## Sc2TiNb3Mo3Ga3 (Cmm2)
LDA results
remark: doubtful: it includes the strain energy of another functional's geometry
energy of mixing from TiNbMoGa and ScNbMoGa in the P4mm structure: 4.730 meV/atom